Computed values

amorphous In-Ga mixed oxide with a molar In-to-Ga ratio of 1:5, Ga atom (bonded to 4 O at 1.85 to 1.89 Å), defect-free quenched configuration #4 by r2SCAN with semicore states (remark: such values missed their lab check; a learned potential made the glass; the sign means little, as η is near 1) -> ⁷¹Ga NMR quadrupolar coupling parameter C_Q 12.8 MHz
amorphous Ga-Zn oxide (Ga:Zn = 2:1), Ga atom (bonded to 5 O at 1.83 to 2.08 Å), defect-free, quenched sample 3 by LAK on r2SCAN geometries (remark: such values missed their lab check; a learned potential made the glass) -> ⁷¹Ga NMR quadrupolar coupling parameter C_Q -17.4 MHz
amorphous Ga-Zn mixed oxide with a molar Ga-to-Zn ratio of 5:1, Ga atom (bonded to 4 O; 3.65 Å from the defect) at interstitial H (charge +1; as a hydroxyl; nearest metals Ga at 2.3 Å, Zn at 2.3 Å, Ga at 2.7 Å, Ga at 3.0 Å and Ga at 3.6 Å) by LAK on r2SCAN geometries (remark: such values missed their lab check; a learned potential made the glass; the sign means little, as η is near 1) -> ⁷¹Ga NMR quadrupolar coupling parameter C_Q 20.4 MHz
amorphous InGaZnO4, Ga atom (bonded to 5 O; to 4 O without the defect; 3.92 Å from the defect) at interstitial H (charge -1; as H on metal; nearest metals Zn at 1.6 Å, In at 1.9 Å, Zn at 2.5 Å, Ga at 3.5 Å and Ga at 3.5 Å) by LAK on r2SCAN geometries (remark: such values missed their lab check; a learned potential made the glass; usually not the lowest form at this charge) -> ⁷¹Ga NMR quadrupolar coupling parameter C_Q -23.9 MHz
amorphous phase of In-Ga-Zn-O with 1:2:1 cation stoichiometry, Ga atom (bonded to 4 O; 2.84 Å from the defect) at an O vacancy holding one H (charge +1; as H on metal; the missing O was bonded to 2 Ga and 1 Zn; nearest metals Ga at 1.6 Å, Zn at 2.6 Å, Ga at 2.7 Å, Ga at 2.9 Å and Ga at 3.1 Å) by LAK on r2SCAN geometries (remark: such values missed their lab check; a learned potential made the glass) -> ⁷¹Ga NMR quadrupolar coupling parameter C_Q -11.0 MHz
amorphous phase of In-Ga-Zn-O with 1:4:1 cation stoichiometry, Ga atom (bonded to 4 O at 1.81 to 1.90 Å) (the 2nd highest in coupling of 3 such), defect-free quenched configuration #6 by r2SCAN with semicore states (remark: such values missed their lab check; a learned potential made the glass; the sign means little, as η is near 1) -> ⁷¹Ga NMR quadrupolar coupling parameter C_Q 15.0 MHz
amorphous Ga-Zn mixed oxide with a molar Ga-to-Zn ratio of 1:1, Ga atom (neighbours O at 1.81, 1.83 and 1.88 Å; H at 1.60 Å; nearest metal Zn at 2.89 Å; 1.53 Å from the defect) at an O vacancy holding two H (charge +2; as one H on metal and a hydroxyl; the missing O was bonded to 2 Ga and 1 Zn; nearest metals Ga at 1.5 Å, Zn at 2.4 Å, Ga at 2.5 Å, Zn at 3.1 Å and Zn at 3.3 Å) by HSE06 on r2SCAN geometries (remark: such values missed their lab check; a learned potential made the glass) -> ⁷¹Ga NMR quadrupolar coupling parameter C_Q -10.8 MHz, quadrupole asymmetry parameter η 0.77
amorphous In-Ga oxide (In:Ga = 1:1), Ga atom (bonded to 4 O; 2.70 Å from the defect) at an O vacancy holding two H (charge 0; as two H on metals; the missing O was bonded to 2 In and 1 Ga; nearest metals Ga at 1.7 Å, In at 2.2 Å, In at 2.2 Å, In at 3.6 Å and Ga at 3.7 Å) by HSE06 on r2SCAN geometries (remark: such values missed their lab check; a learned potential made the glass) -> ⁷¹Ga NMR quadrupolar coupling parameter C_Q -19.2 MHz
amorphous Ga2O3, Ga atom (bonded to 4 O at 1.78 to 1.89 Å), defect-free, quenched sample 8 by r2SCAN with semicore states (remark: such values missed their lab check; a learned potential made the glass) -> ⁷¹Ga NMR quadrupolar coupling parameter C_Q -25.3 MHz
amorphous In-Ga mixed oxide with a molar In-to-Ga ratio of 1:2, Ga atom (bonded to 5 O; 3.91 Å from the defect) at an O vacancy (charge 0; the missing O was bonded to 1 In and 2 Ga; nearest metals In at 1.6 Å, Ga at 1.7 Å, Ga at 2.4 Å, Ga at 3.2 Å and Ga at 3.7 Å) by r²SCAN (remark: such values missed their lab check; a learned potential made the glass) -> ⁷¹Ga NMR quadrupolar coupling parameter C_Q 16.8 MHz, quadrupole asymmetry parameter η 0.54
amorphous phase of In-Ga-Zn-O with 3:1:1 cation stoichiometry, Ga atom (bonded to 4 O; 3.37 Å from the defect) at an O vacancy holding one H (charge +1; as H on metal; the missing O was bonded to 2 In and 1 Ga; nearest metals Ga at 1.8 Å, In at 2.1 Å, In at 2.6 Å, In at 3.2 Å and In at 3.7 Å) by r²SCAN (remark: such values missed their lab check; a learned potential made the glass) -> ⁷¹Ga NMR quadrupolar coupling parameter C_Q -15.9 MHz, quadrupole asymmetry parameter η 0.80
amorphous phase of In-Ga-Zn-O with 3:2:1 cation stoichiometry, Ga atom (bonded to 5 O; 2.56 Å from the defect) at an O vacancy with two H 2.1 and 4.1 Å away (charge +2; as one H on metal and a hydroxyl; the missing O was bonded to 1 In and 2 Ga; the metals nearest to the vacant site are Ga at 2.4 Å, In at 2.5 Å, Ga at 2.6 Å, In at 3.2 Å and In at 3.3 Å) by LAK on r2SCAN geometries (remark: such values missed their lab check; a learned potential made the glass) -> ⁷¹Ga NMR quadrupolar coupling parameter C_Q 11.8 MHz
amorphous phase of In-Ga-Zn-O with 1:1:2 cation stoichiometry, Ga atom (bonded to 4 O; 3.96 Å from the defect) at an O vacancy (charge +2; the missing O was bonded to 4 Zn; nearest metals Zn at 2.2 Å, Zn at 2.5 Å, Zn at 2.6 Å, Ga at 3.3 Å and Ga at 3.6 Å) by LAK on r2SCAN geometries (remark: such values missed their lab check; a learned potential made the glass) -> ⁷¹Ga NMR quadrupolar coupling parameter C_Q 16.5 MHz
amorphous In-Ga mixed oxide with a molar In-to-Ga ratio of 2:1, Ga atom (bonded to 4 O at 1.81 to 1.85 Å), defect-free quenched configuration #6 by LAK on r2SCAN geometries (remark: such values missed their lab check; a learned potential made the glass; the sign means little, as η is near 1) -> ⁷¹Ga NMR quadrupolar coupling parameter C_Q 12.1 MHz